First-principles data

Calculations on In at the Rh Σ3 (112)[1-10] symmetric tilt GB (fcc) (A = 0.71 nm² per solute) with RPBE (remark: the same calculation in r2SCAN missed its lab check) yield a solute segregation energy to the lowest-energy site from a substitutional site in bulk Rh (negative if bound) of -0.37 eV.